First-principles data

Crystal	Symmetry	Method	Result
Th6AsP2S3	C2/m	DFT-r2SCAN	Fermi-level density of states g(E_F) in the presence of SOC 0.54 per eV per atom
Cs2Sn2As2Se	C2/m	r2SCAN+rVV10	Fermi-level density of states g(E_F) in the presence of SOC 0.24 per eV per atom
Hf2MnGe2	C2/m	DFT-r2SCAN	Fermi-level density of states g(E_F) in the presence of SOC 0.34 per eV per atom
V4Ir5Zn	P4/mmm	DFT-r2SCAN	Fermi-level density of states g(E_F) in the presence of SOC 0.67 per eV per atom; binding energy per atom relative to free atoms (SOC included) 5.72 eV per atom
lead manganite	Pm-3m	r2SCAN+U	Fermi-level density of states g(E_F) in the presence of SOC 0.34 per eV per atom
Ho3Pt2Ga9	Immm	DFT-r2SCAN	Fermi-level density of states g(E_F) in the presence of SOC 0.27 per eV per atom
MgIn3Sn	P21/c	DFT-r2SCAN	Fermi-level density of states g(E_F) in the presence of SOC 0.40 per eV per atom
TiPt2Au	P4/mmm	DFT-r2SCAN	Fermi-level density of states g(E_F) in the presence of SOC 0.40 per eV per atom
Sr3Sn2N2	I4/mmm	DFT-r2SCAN	Fermi-level density of states g(E_F) in the presence of SOC 0.32 per eV per atom
CrIrO4	I4_1md	r2SCAN+U	Fermi-level density of states g(E_F) in the presence of SOC 0.41 per eV per atom
NdPtAl	Pnma	DFT-r2SCAN	Fermi-level density of states g(E_F) in the presence of SOC 0.59 per eV per atom
BaAg2AlTe4	I-42m	r2SCAN+rVV10	Fermi-level density of states g(E_F) in the presence of SOC 0.41 per eV per atom
Hf4NbZn3	P4/mmm	DFT-r2SCAN	Fermi-level density of states g(E_F) in the presence of SOC 0.79 per eV per atom; binding energy per atom relative to free atoms (SOC included) 4.52 eV per atom
NiPt5Ga2	Pbam	DFT-r2SCAN	Fermi-level density of states g(E_F) in the presence of SOC 0.46 per eV per atom
Sc3Bi2Se	Fddd	DFT-r2SCAN	Fermi-level density of states g(E_F) in the presence of SOC 0.46 per eV per atom
Ru2Ir	Cm	DFT-r2SCAN	Fermi-level density of states g(E_F) in the presence of SOC 0.79 per eV per atom; binding energy per atom relative to free atoms (SOC included) 6.25 eV per atom
Mg8Ir2Ga	C2/m	DFT-r2SCAN	Fermi-level density of states g(E_F) in the presence of SOC 0.30 per eV per atom
Cr2NiPt5	Pbam	DFT-r2SCAN	Fermi-level density of states g(E_F) in the presence of SOC 0.84 per eV per atom; binding energy per atom relative to free atoms (SOC included) 4.96 eV per atom
FeIr2Zn	P4/mmm	DFT-r2SCAN	Fermi-level density of states g(E_F) in the presence of SOC 0.28 per eV per atom; binding energy per atom relative to free atoms (SOC included) 4.93 eV per atom
LaWGe3	P6_3/mmc	DFT-r2SCAN	Fermi-level density of states g(E_F) in the presence of SOC 0.26 per eV per atom
Ba8IrPd3	C222	DFT-r2SCAN	Fermi-level density of states g(E_F) in the presence of SOC 0.57 per eV per atom
MgAu12In3	P4/mmm	DFT-r2SCAN	Fermi-level density of states g(E_F) in the presence of SOC 0.31 per eV per atom
Sb3Te	Cmcm	r2SCAN+rVV10	Fermi-level density of states g(E_F) in the presence of SOC 0.49 per eV per atom
Ca3AgSn12	P4/mmm	DFT-r2SCAN	Fermi-level density of states g(E_F) in the presence of SOC 0.38 per eV per atom